pseudomorphic ruthenium on rhodium (100), 3-ML overlayer by r2SCAN+rVV10 → work function (WF) 5.02 eV, shortest distance between the first layer and substrate Rh atoms 2.65 Å, net atomic charge from Bader analysis, per first-layer atom 0.08 e, top-layer spin magnetic moment per atom (Hirshfeld, absolute value) 0.00 μ_B, top-layer d-band centroid relative to the Fermi energy -1.46 eV
initially bare Cu(100), after adsorbing 11.8 Cl per nm², 1.01 nm² cell by r2SCAN+rVV10 (remark: a rebuilt layer, which a real surface needn't reach; this method missed its lab check on level shifts) → work function (WF) 5.87 eV, Φ(modified) − Φ(unmodified) 1.28 eV
cobalt monoaluminide (space group #221), isolated 3.02 nm thick (111) slab, atomic layers: 37, termination: Al on both faces by DFT-PBEsol (remark: this method missed its lab check on elements' work functions) → WF 4.65 eV
pseudomorphic titanium on silver (111), 3-ML overlayer by r2SCAN+rVV10 → work function (WF) 4.17 eV, shortest distance between the first layer and substrate Ag atoms 2.89 Å, top-layer spin magnetic moment per atom (Hirshfeld, absolute value) 1.28 μ_B, top-layer d-band centroid relative to the Fermi energy 1.27 eV